rock salt SrO; r²SCAN; high-frequency dielectric constant: 3.52; lowest optical phonon frequency at Γ: 214 cm⁻¹; maximum phonon frequency ω_max at Γ (with NAC): 470 cm⁻¹; average frequency of the IR-active modes: 214 cm⁻¹ [lab value: electronic permittivity 3.45 (rock-salt)]
cubic Pt2Li (Fd-3m, No. 227); GGA-PBEsol; resistivity of a square wire of width 8 nm at 300 K: 32.7 μΩ·cm